DFT results

calcium ferrite-type strontium scandate by DFT-PBEsol → V/N 12 Å³/atom
V2AuC (No. 160) by DFT-HSE06 → V/N 12 Å³/atom
ordered Sc0.5Ga0.5N (No. 1) by TM → V/N 13 Å³/atom
Si3CSn2 (Imm2), -1.5% biaxial strain in the (100) plane by HSE03 → V/N 20 Å³/atom